SiO2(101) (α-cristobalite, 4.9 single silanols/nm²), band of the Mo-O stretch of O bonded to Mo (one mode per cell) at the reacting site after the step O-H* + MoOCl4 → O-MoOCl3* + HCl, 1.6 nm² cell by PBEsol (remark: such values missed their lab check in r2SCAN+rVV10; the product may have lower forms) -> harmonic wavenumber 1038 cm-1
gallium arsenide, N_As, charge 0, Td symmetry, local vibrational mode: the only one, 3-fold degenerate by r2SCAN -> harmonic wavenumber 448 cm-1, harmonic wavenumber (64-site cell, one k-point) 451 cm-1, harmonic wavenumber (¹⁵N in place of ¹⁴N at the defect's N) 434 cm-1
alpha-aluminum oxide, (N_O + N_O) complex, charge 0, C1 symmetry, local vibrational mode: the only one, shared by the defect's N and N by RPBE at r2SCAN's lattice (remark: its lab check passed, but had no case like this; may lie within the host's longitudinal optical band) -> harmonic wavenumber 898 cm-1
amorphous Si2N2O with 1.7 NH2, 3.4 OH and 3.4 NH per nm², band of the N-H stretch of hydrogen-bonded NH bonded to two Si (mixed with the O-H stretch of hydrogen-bonded OH bonded to Si; the higher in wavenumber of 2 such; one mode per cell), 1.2 nm² cell by rev-vdW-DF2 (remark: such values missed their lab check in r2SCAN+rVV10; one small patch, and a learned potential made the glass) -> harmonic wavenumber 3475 cm-1
diamond cubic Si (Fd-3m), In on Si's site next to interstitial O, charge 0, Cs symmetry, local vibrational mode: the highest of 2, an asymmetric Si-O-Si stretch by HSE06 at r2SCAN's lattice -> harmonic wavenumber (64-site cell, one k-point) 1070 cm-1
beta-gallium(III) oxide, (H_i + F_O) complex, charge 0, at a 3-fold site of O, C1 symmetry, local vibrational mode: the highest of 3, mainly a stretch of Ga-H by r2SCAN (remark: rough, as the stretch pulls hard on its neighbours) -> harmonic wavenumber 1830 cm-1, harmonic wavenumber (D in place of the defect's H) 1306 cm-1
4H-silicon carbide, (C_Si + Al_Si) complex, 4H polytype, charge -1, C1 symmetry, local vibrational mode: the highest of 3, mostly of atoms other than the defect's C, in a phonon gap by RPBE at r2SCAN's lattice (remark: its lab check passed, but had no case like this) -> harmonic wavenumber 711 cm-1
β-Si3N4(0001) with 6.0 Cl and 6.0 NH per nm², band of the N-H stretch of weakly hydrogen-bonded NH bonded to two Si (9 modes per cell), 1.5 nm² cell by r2SCAN+rVV10 (remark: such values missed their lab check in r2SCAN+rVV10) -> harmonic wavenumber (intensity-weighted mean) 3519 cm-1, harmonic wavenumber with D in place of H 2571 cm-1